According to HSE, a silicon-on-gallium substitution (Si$_{\mathrm{Ga}}$) in monoclinic AgCd$_{2}$GaSe$_{4}$ (Pm) (substitution level 1/4) has a computed gap between the highest occupied and lowest unoccupied levels of 0.000 eV.

At the GGA-PBEsol level, ScTiAg4 (P4/mmm) shows an electronic DOS in a window of about ±0.2 eV centered on the Fermi energy of 0.457 states/eV per atom, a DOS spin polarization near E$_{F}$ of 13.96 %, a G$_{VRH}$ of 34.95 GPa, a polycrystalline Young's modulus (Hill) of 95.45 GPa, an elastic modulus C$_{11}$ of 134.5 GPa and an elastic modulus C$_{12}$ of 128.7 GPa.

According to MS-PBEl, a boron-on-carbon substitution (B$_{\mathrm{C}}$) (site 3 of 4) in trigonal Hf$_{2}$TiC$_{3}$ (P$\bar{3}$m1) (substitution level 1/24) has an electronic DOS in a window of about ±0.4 eV centered on the Fermi energy of 0.156 states/eV per atom.

At the GGA-PBEsol level, a neutral Pd-on-Sc antisite (site 2 of 2) in Sc3Pd12Sb (P4/mmm) (32-atom cell, from the pure elements) shows a formation energy E$_{f}$ of 3.50 eV.

At the HSE level, a neutral vanadium vacancy (Vac$_{\mathrm{V}}$) in cubic VCr$_{4}$Al (F$\bar{4}$3m) (24-atom supercell, elemental reference states) (remark: doubtful: it includes the strain energy of another functional's geometry) shows a formation energy E$_{f}$ of 5.24 eV.

At the PBEsol+DMFT level, the (101) surface of NiAuSn4 (P4/mmm) (7.4 Å film) shows a largest long-lived d-shell local moment in the paramagnetic state of 0.052 μB, a maximum short-time (τ = 0) d-shell moment of 0.964 μB and a QP mass enhancement of 1.077.

According to r²SCAN, TaNb8 (I4/mmm) has a computed band gap of 0.00 eV.

According to HISS, an indium-on-aluminum substitution (In$_{\mathrm{Al}}$) (site 2 of 2) in tetragonal NbPt$_{12}$Al$_{3}$ (P4/mmm) (substitution level 1/6) has an electronic DOS in a window of about ±0.4 eV centered on the Fermi energy of 0.339 states/eV per atom.

At the r²SCAN level, the (1 1 0) surface of tetragonal Ti$_{3}$TaRu$_{4}$ (P4/mmm) (6.5 Å thick film) shows an electronic DOS in a window of about ±0.2 eV centered on the Fermi energy of 0.724 states/eV per atom.

According to BLYP, a neutral zirconium vacancy (V$_{\mathrm{Zr}}$) (next to 5 N and 1 O) in monoclinic Zr$_{5}$N$_{5}$O$_{2}$ (C2/m) (36-atom supercell, elemental reference states) (remark: doubtful: it includes the strain energy of another functional's geometry) has a formation energy E$_{f}$ of 5.68 eV.

At the HISS level, the (0 1 0) surface of monoclinic SiGe (P2$_{1}$/m) (H-terminated 3.9 Å slab) shows an E$_{vac}$ − E$_{CBM}$ of 2.49 eV.

According to r²SCAN, a sodium-on-silicon substitution (Na$_{\mathrm{Si}}$) (site 2 of 2) in α-Si$_{3}$N$_{4}$ (substitution level 1/24) (remark: doubtful: two programs disagree under PBEsol) has a total spin magnetic moment of the cell of 3 μB.